gas-phase dissociative ionization e⁻ + SiH2F(NsBu2) → SiH2(NsBu2)⁺ + F + 2 e⁻
functional: B2GP-PLYP-D3(BJ)//ωB97X-D3(BJ)
remark: not checked against measurements
thermodynamic energy threshold E$_{thr}$ at 0 K: 12.48 eV

slab model of the orthorhombic Pca21 ZrO$_{2}$ (010) surface (free-standing, 6 cation layers), c-axis polarization, 2 H$_{2}$O added to each side of the slab, in-plane cell area 27 Å²
functional: LDA on r2SCAN+rVV10 geometries
remark: not checked against measurements; sensitive to the arrangement of H
absolute electrostatic potential energy difference between the vacuum regions on either side of the slab: 0.00 eV

dissociation of adsorbed CH$_{3}$CH$_{2}$C into CH$_{3}$CHC* and H* on Si-terminated NiSi$_{2}$(111)
functional: rev-vdW-DF2
remark: this method missed its lab check
barrier height from the adsorbed reactant to the transition state: 0.83 eV

P63mc phase of GaN incorporating 2.7×10²¹ O atoms per cm³ in place of 6.25% of its N atoms, periodic dopants in the neutral charge state, lattice vectors of the r2SCAN-relaxed undoped host, spin-orbit effects omitted
functional: HSE06 on r2SCAN geometries
remark: not checked against measurements; the Fermi level is uncertain
electron Fermi energy referenced to the conduction band edge: 1.913 eV

gas-phase reaction Al(EtCp)(CH3)2 → Al(cyclo[C(CH2CH2)CHCHCHCH])(CH3) + CH4
functional: r2SCAN+rVV10//PBE0-D3(BJ)
remark: the same calculation in ωB97M-V missed its lab check on main-group barriers
activation enthalpy of an individual reaction step at 298 K: 186.4 kJ mol⁻¹

GaMe3 adsorbed on Co(0001), with a full layer of H in fcc hollows, 1.19 intact molecules per nm²
functional: vdW-DF2
remark: not checked against measurements
electronic adsorption energy ΔE$_{ads}$, exothermic negative: -0.47 eV

perovskite SrTiO3 with 1 Nb for Ti and 1 N for O in 4 formula units, lowest arrangement found, stress-free, space group P4, pseudocubic axes a ≤ b ≤ c
functional: LDA
remark: not checked against measurements; functionals disagree on whether it's polar; omits the quantum motion that keeps real SrTiO3 non-polar; includes local shifts around the defects
average polar shift of Ti in the a direction: 0.000 Å
site-averaged Ti polar displacement δ$_{b}$: 0.000 Å
site-averaged Ti polar displacement δ$_{c}$: 0.089 Å

gaseous WO2Cl2⁻, doublet, anion of: dichlorodioxotungsten
functional: ωB97X-D3(BJ)
Hirshfeld charge on W: 0.51 e
Hirshfeld charge per O atom: -0.43 e
Hirshfeld charge per Cl atom: -0.32 e
Hirshfeld atomic spin population of tungsten: 0.80
Hirshfeld spin population per O atom: 0.01
Hirshfeld spin population per Cl atom: 0.09

O-site F in amorphous Ga-Zn mixed oxide ([Ga]:[Zn] = 1:1), at the oxygen site whose three bonds to gallium measured 1.88, 1.88 and 1.97 Å before defect formation
functional: HSE06 (relaxed in HSE06)
remark: a learned potential made the glass; not checked against measurements; one site in one model
(+1/−1) thermodynamic transition level below the conduction band edge: -0.05 eV

gas-phase dissociative electron attachment e⁻ + ZnCpEt → ZnEt⁻ + Cp
functional: PBE0-D3(BJ)//ωB97X-D3(BJ)
remark: not checked against measurements
thermodynamic energy threshold E$_{thr}$ at 0 K: 2.23 eV

tetragonal Ti$_{2}$N [No. 136], O trapped at a vacancy of Ti, O adjacent to 5 Ti and 2 N, including the cost of creating the Ti vacancy, relative to gas-phase O$_{2}$ and pure titanium
functional: r2SCAN
remark: not checked against measurements
heat of solution without zero-point correction: -0.89 eV
ZPE-corrected solution energy: -0.87 eV

reaction IrH(PF3)4(g) + 1/16 chd(g) → Ir(s) + 4 PF3(g) + 3/8 CH4(g), chd: 1,3-cyclohexadiene
functional: optB88-vdW//rev-vdW-DF2
remark: this method missed its lab check, putting depositions too far uphill
E$_{elec}$(products) − E$_{elec}$(reactants): 1.58 eV
thermodynamic driving force as ΔG of reaction at 200 °C, each gas at 1 bar: -1.15 eV
thermodynamic driving force as ΔG of reaction at 300 °C, each gas at 1 bar: -1.67 eV
thermodynamic driving force as ΔG of reaction at 400 °C, each gas at 1 bar: -2.18 eV

reaction Ni(CH2CHCH2)(Cp)* → Ni(CH2CHCH2)* + (Cp)* on Ni(111)
functional: r2SCAN+rVV10//rev-vdW-DF2
remark: the same calculation in rev-vdW-DF2 missed its lab check; the saddle is mainly another motion than the bond's breaking
barrier height from the adsorbed reactant to the transition state: 0.52 eV
saddle-point energy with respect to the gaseous reactant: -0.66 eV

(0001) face of 4H-SiC with one hydrogen atom bonded to every surface silicon atom, etch step (*C)SiH3 + H(g) → *CH + SiH3(g) (H• breaking the last Si-C back bond, from the C side; once the site has reacted with 2 H2), 0.98 nm² supercell
functional: r2SCAN+rVV10
remark: may include the relief of strain in an etched pit; on the hexagonally stacked one of this polytype's two terraces
zero-point correction ΔE$_{ZPE}$ to the energy of reaction from isolated reactants to isolated products: 0.13 eV

isolated neutral Cu–Nb diatomic system, lowest electronic state identified
functional: scalar-relativistic r2SCAN
E(HOMO) at a distance of 0.3 Å: -4.23 eV
E(HOMO) at a distance of 0.35 Å: -3.02 eV
E(HOMO) at a distance of 0.4 Å: -2.64 eV
E(HOMO) at a distance of 0.45 Å: -3.79 eV
E(HOMO) at a distance of 0.5 Å: -4.20 eV
E(HOMO) at a distance of 0.6 Å: -4.44 eV

amorphous multicomponent oxide with In, Ga and Zn cations in a mole ratio of 3:1:1, O atom (bonded to 2 In and 1 Ga; to 2 In and 2 Ga without the defect; 3.73 Å from the defect) at interstitial H (charge -1; as a hydroxyl; nearest metals Ga at 2.4 Å, Zn at 2.7 Å, Ga at 2.8 Å, Zn at 2.8 Å and Zn at 3.0 Å)
functional: HSE06 on r2SCAN geometries
remark: such values missed their lab check; a learned potential made the glass; it may ionize in a larger cell; metals trap two of the electrons, and in HSE06 such forms are almost never as stable as charge +1; includes a lasting rearrangement of the glass
¹⁷O quadrupole coupling constant (C_Q): 3.59 MHz

bare m-WO$_{3}$(001) surface, ordered monolayer of the amine C12H27N (R-NH2 → RNH2*, R = dodecyl)
functional: BEEF-vdW on rev-vdW-DF2 geometries
remark: not checked against measurements; a small difference, which magnifies errors
differential reaction energy per molecule from 1.84 to 3.69 molecules/nm² (negative = favorable): -1.8 eV

OH-terminated amorphous HfO$_{2}$ (6.7 OH/nm²), reaction O-H* + AlCl3 → O-AlCl2* + HCl (first ligand exchange), surface cell area 1.19 nm²
functional: HSE06-D3(BJ)//r2SCAN+rVV10
remark: not checked against measurements; a more strongly bound state lies off this path; one patch of a glass that a learned potential made
E$_{ads}$ of the unreacted molecule (negative = bound): -2.94 eV

wurtzite-structure GaN containing 33.3 at.% zinc and 16.7 at.% tantalum relative to total cations, fully relaxed, single Ga$_{24}$Zn$_{16}$Ta$_{8}$N$_{48}$ SQS
functional: HSE06
remark: this method missed its lab check
calculated E$_{gap}$ (counting any defect levels): 2.1 eV

breakup of the free negative ion VO$_{2}$F⁻ into VO$_{2}$ and F⁻ fragments
functional: ωB97M-V//ωB97X-D3(BJ)
remark: not checked against measurements; unsure, as CCSD(T) disagrees
0 K dissociation energy: 5.15 eV

the gas-phase dissociative ionization e⁻ + SnH2(OMe) → SnH(OMe) + H⁺ + 2 e⁻
functional: B2GP-PLYP-D3(BJ)//ωB97X-D3(BJ)
remark: not checked against measurements
thermodynamic energy threshold E$_{thr}$ at 0 K: 14.94 eV

SiOₓ glass (x = 1.5, simulated as Si$_{44}$O$_{66}$), reaction Si-Si + NH3 → Si-NH2 + H-Si of one molecule with one Si-Si bond, scission of a representative 2.29 Å Si–Si bond, attacked end attached to 2 O and 2 Si, leaving end to 1 O and 3 Si at 101°, 104° and 110° relative to the scissile bond
functional: transition-state theory on r2SCAN+rVV10
remark: not checked against measurements; the glass is a bond-switching model; other bonds change too; may be several orders of magnitude too high; no tunnelling or back reaction
log10 of the rate constant in s⁻¹ from the pre-reaction complex at 25 °C: -42.8
lg r at 25 °C (reaction frequency r per bond in s⁻¹, gas uptake equilibrated at 1 bar): -42.8

Mo(CH$_{3}$C(CH$_{2}$)(CH$_{3}$)N)(ads) on Mo(321)
functional: r2SCAN+rVV10//rev-vdW-DF2
remark: the same calculation in rev-vdW-DF2 missed its lab check
formation energy w.r.t. Mo(s) + CH$_{4}$(g) + NH$_{3}$(g) + H$_{2}$(g): 1.82 eV

the reaction MoCl5(g) + Si2Cl6(g) + 11/2 H2(g) → MoSi2(s) + 11 HCl(g)
functional: optB88-vdW//rev-vdW-DF2
remark: this method missed its lab check, putting depositions too far uphill
E$_{elec}$(products) − E$_{elec}$(reactants): 4.56 eV
thermodynamic driving force as ΔG of reaction at 200 °C, each gas at 1 bar: 2.15 eV
thermodynamic driving force as ΔG of reaction at 300 °C, each gas at 1 bar: 1.65 eV
thermodynamic driving force as ΔG of reaction at 400 °C, each gas at 1 bar: 1.16 eV